Calculated properties

ωB97M-V//r2SCAN+rVV10 predicts that the reaction [C11H19O2]* + HfCl4 → Cl* + [C11H19O2]HfCl3 at a full inhibitor layer of 2,2,6,6-tetramethyl-3,5-heptanedione (enol) (bound by Hthd + NH2* → C11H19O2* + NH3; 1.7 per nm²), less one molecule per cell, on a-Si3N4 with 4.3 NH2/nm² and 4.3 NH/nm² (surface cell area 1.16 nm²) (remark: not checked against measurements; its edge-sharing tetrahedra may be unusually reactive; one patch of a glass that a learned potential made; the reference layer relaxed to a lower form; the slab has a lower form) has a transition-state energy relative to the separated reactants of 0.45 eV, an activation energy from the adsorbed state of 2.71 eV, a reaction energy from the separated reactants to the adsorbed products of -1.68 eV and a ΔE_rxn (separated reactants → separated products) of -0.41 eV.

r2SCAN+rVV10 gives the reaction [CH3O3S]* + Hf(NMe2)4 → NMe2* + [CH3O3S]Hf(NMe2)3* (Hf(NMe2)4 = tetrakis(dimethylamido)hafnium) at a full inhibitor layer of methanesulfonic acid (bound by MeSO3H → CH3SO3* + ½ H2; 5.7 per nm²) on clean ruthenium (0001) surface (surface cell area 1.57 nm²) (remark: not checked against measurements; a surface atom is drawn up, over an unknown barrier; from a constrained structure, not a true saddle; includes a rearrangement of the surface) a transition-state energy relative to the separated reactants of 4.77 eV and an activation energy from the adsorbed state of 5.48 eV.

RPBE//r2SCAN+rVV10 gives the reaction O-AlMe2* + O3 → O-AlMe(CH2-OOOH)* (oxidant's insertion; following O-H* + AlMe3 → O-AlMe2* + CH4; the grafted Al is bonded to one O and one OH of the surface) on OH-terminated α-Al2O3(0001) with a bridging-OH coverage of 15.3 per nm² (1.37 nm² supercell) (remark: not checked against measurements; a higher saddle may lie on the way; one determinant describes ozone poorly) a transition-state energy relative to the separated reactants of 0.62 eV.

HSE06-D3(BJ)//r2SCAN+rVV10 gives the reaction MoCl5 → MoCl4* + Cl* at a full inhibitor layer of (dimethylamino)trimethylsilane (bound by SiMe3(NMe2) + H* → SiC3H9* + C2H7N; 2.5 per nm²), less one molecule per cell, on amorphous HfO2 with 6.7 OH per nm² (1.19 nm² cell) (remark: not checked against measurements; its electronic state is in doubt; one patch of a glass that a learned potential made) a transition-state energy relative to the separated reactants of -0.56 eV, an activation energy from the adsorbed state of 2.05 eV and a ΔE‡ shift of the TS level by the inhibitor (inhibited − uninhibited, best site on each) of 2.33 eV.

HSE06-D3(BJ)//r2SCAN+rVV10 predicts that the reaction O-H* + Hf(NMe2)4 → O-Hf(NMe2)3* + HNMe2 (Hf(NMe2)4 = tetrakis(dimethylamido)hafnium) at a full inhibitor layer of dichlorodimethylsilane (bound by SiMe2Cl2 + H* → SiC2H6Cl* + HCl; 2.8 per nm²), less one molecule per cell, on amorphous SiO2 surface with an OH density of 4.1 nm⁻² (surface cell area 1.45 nm²) (remark: not checked against measurements; from a constrained structure, not a true saddle; one patch of a glass that a learned potential made; the slab has a lower form) has a transition-state energy relative to the separated reactants of -0.67 eV and an activation energy from the adsorbed state of 0.24 eV.

optB88-vdW//r2SCAN+rVV10 gives the reaction C6H6N* + H2 → aniline + H* at a full inhibitor layer of aniline (bound by aniline → C6H6N* + ½ H2; 5.4 per nm²) on clean copper (111) surface (surface cell area 1.48 nm²) (remark: r2SCAN+rVV10 missed its lab check on layers' densities and losses; a higher saddle may lie on the way) a transition-state energy relative to the separated reactants of 0.62 eV and a greatest barrier out of a local minimum on the reaction path of 0.39 eV.

optB88-vdW//r2SCAN+rVV10 gives the reaction [C5H7O2]* + MoOF4 → F* + [C5H7O2]MoOF3* at a full inhibitor layer of acetylacetone (enol) (bound by Hacac → C5H7O2* + ½ H2; 2.7 per nm²) on clean tungsten (110) surface (surface cell area 1.48 nm²) (remark: not checked against measurements; an unconfirmed saddle) a transition-state energy relative to the separated reactants of -0.15 eV.

r2SCAN+rVV10 predicts that the reaction Ru(dmbd)(CO)3 → Ru(dmbd)(CO)2* + CO* (Ru(dmbd)(CO)3 = tricarbonyl(2,3-dimethylbutadiene)ruthenium) at a full inhibitor layer of butanal (bound by butanal → C4H7O* + ½ H2; 5.6 per nm²), less one molecule per cell, on bare TiN(100) surface (surface cell area 1.78 nm²) (remark: not checked against measurements; a higher saddle may lie on the way; a spectator ligand has slipped on or left its metal; from a constrained structure, not a true saddle) has a transition-state energy relative to the separated reactants of 1.40 eV and a ΔE‡ shift of the TS level by the inhibitor (inhibited − uninhibited, best site on each) of 2.39 eV.

rev-vdW-DF2//r2SCAN+rVV10 gives the reaction [C4H9S]* + MoCl5 → Cl* + [C4H9S]MoCl4 at a full inhibitor layer of butanethiol (bound by BuSH + OH* → C4H9S* + H2O; 2.7 per nm²), less one molecule per cell, on amorphous TiO2 surface with an OH density of 4.1 nm⁻² (surface cell area 1.46 nm²) (remark: not checked against measurements; from a constrained structure, not a true saddle; one patch of a glass that a learned potential made; the products lie above the transition state) a transition-state energy relative to the separated reactants of -1.31 eV.